Task: estimate the r2SCAN-D4/SMD//B3LYP-D4 result for HF2⁻-induced splitting of the Ge–N bond in the oxidized germanium nitride surface model GeF3-NHGe(OH)3 under aqueous conditions (1 M etchant, 3 more waters treated explicitly, associative channel) (remark: this method missed its lab check).
Answer: Gibbs energy of activation at 25 °C taken as the largest increase from the reactants or any preceding minimum 53.7 kJ mol⁻¹ and log10 of the pseudo-first-order Eyring rate constant per bond in s⁻¹ at 25 °C and 1 mol/L etchant 3.4

Task: estimate the r2SCAN+rVV10 result for the band of the Hf-N stretch of NH2 bonded to Hf (the higher in wavenumber of 2 such; one mode per cell) at the reacting site after the step N-HfCl2(NH2)* + NH3 → N-HfCl(NH2)2* + HCl (earlier: HfCl4 binds at N-H and loses Cl as HCl, then NH3 replaces the grafted group's Cl with NH2, releasing HCl) on NH2/NH-terminated β-Si3N4(0001) (6.0 NH2 nm⁻², 6.0 NH nm⁻²) (computational cell 1.5 nm² in area) (remark: not checked against measurements; the product may have lower forms; less sure, as it couples to atoms that were held).
Answer: surface-normal component of the infrared intensity per cell 16 km/mol

Q: What does HSE06 on r2SCAN geometries give for Fe substituting for Ge at the Lomer dislocation in Ge (Fd-3m, cubic) (Burgers vector 1/2⟨110⟩, line along ⟨110⟩, glide plane (001), core structure: 5/7 ring, one defect per 16.1 Å of line) (remark: the same calculation in r2SCAN missed its lab check in Si; may be much too strong, as the cell's other dislocations add to the shear; an electronic state is unsure; the crystal between the cell's cores is strongly sheared)?
A: The binding energy to the dislocation in charge state 0 (positive = attractive) is 0.79 eV.

Q: What does PBE0-D3(BJ)//ωB97X-D3(BJ) give for the La(NCO)2⁺ + NCO + 2e⁻ channel in electron ionization of gas-phase La(NCO)3 (remark: not checked against measurements)?
A: The thermodynamic energy threshold E_thr at 0 K is 10.87 eV.

Q: What does HSE give for the V(O)–H(i) center in α-quartz SiO2 (P3221, trigonal) (overall spin moment 1 μB when the defect charge is 0, 0 μB when it is -1, metastable arrangement when it is 0) (remark: one charge is never the lowest (negative U); one vibration describes it poorly; such barriers missed their lab check, and real ones can be far lower)?
A: The classical activation energy for electron capture at charge 0, from the CC diagram is 0.00 eV and the Marcus activation energy for electron capture by the defect in charge state 0 is 0.01 eV.

Q: What does ωB97M-V/SMD//B3LYP-D4 give for the aqueous oxidation of the Ge-Si bond of Ge(OH)-Si at a corner of a ten-atom cage cut from silicon and capped with H, as on a (111) face, with Si elsewhere (a cluster model of SiGe) by peracetic acid (3 further explicit waters, etchant at 1 mol/L, multistep oxidation) (remark: this method missed its lab check; ωB97M-V's barriers for Ge and SiGe are far above those from measured etch rates)?
A: The gas-phase electronic energy component of the Gibbs free energy of activation at 25 °C is 3.9 kJ mol⁻¹, the continuum solvation component of the Gibbs free energy barrier at 25 °C is 10.9 kJ mol⁻¹, the contribution of the zero-point energy change to the free energy of activation at 25 °C is 3.3 kJ mol⁻¹, the finite-temperature enthalpy correction to the Gibbs free energy barrier (without ZPVE) at 25 °C is -1.5 kJ mol⁻¹ and the -TΔS term in the Gibbs free energy barrier at 25 °C is 60.7 kJ mol⁻¹.

Q: What does ωB97M(2) with measured sublimation enthalpies and rev-vdW-DF2's formation energy of the solid give for the reaction Al(CH3CH(CH2)CH3)3(g) + Ru(C6H6)(chd)(g) → RuAl(s) + 2 C6H6(g) + 3 CH3C(CH2)CH3(g) + 5/2 H2(g) (chd: 1,3-cyclohexadiene) (remark: the same calculation in ωB97M-V missed its lab check)?
A: The change in enthalpy on reaction, ΔH, at 298 K is 0.33 eV.

Task: estimate the r2SCAN+rVV10 result for polar orthorhombic (Pca21) Hf0.5Zr0.5O2 with Al on 6.25% of the cation sites and F on 3.12% of the anion sites (stress-free, one quasi-random Hf15Zr15Al2O62F2 cell) (remark: not checked against measurements).
Answer: cell parameter a 5.261 Å, b-axis length 5.016 Å and lattice constant c 5.057 Å